Crystal & Symmetry & System & Method & Frequency of the lowest Γ-point optical mode (negative values denote imaginary frequencies) [cm-1] \\
\hline
potassium magnesium arsenide (KMg$_4$As$_3$) & R$\bar{3}$m & in the unit cell of KMg$_4$Sb$_3$ & HSE06 hybrid DFT & 42.44 \\
lithium zirconium selenide (LiZrSe$_2$) & P$\bar{3}$m1 & - & DFT (PBEsol) & 145.4 \\
strontium nitride hydride (Sr$_2$NH) & P$\bar{3}$m1 & - & r2SCAN meta-GGA & 111.5 \\
magnesium indium nitride (Mg$_2$InN) & R$\bar{3}$m & - & HSE06 hybrid DFT & 41.72 \\
intermetallic RhSn$_2$ & I4/mcm & - & HSE06 hybrid DFT & 95.86 \\
HfZrMoN3 & P-6m2 & - & PET-MAD-S 1.6 (machine-learned potential) & 71.52 \\
gadolinium niobate (GdNbO$_4$) & P2/c & - & DFT (PBEsol) & 113.2 \\
manganese beryllium zinc oxide (MnBeZn$_2$O$_4$) & I$\bar{4}$2m & ε_[110] = -1.6%, uniaxial & HSE06 hybrid DFT & 151.6 \\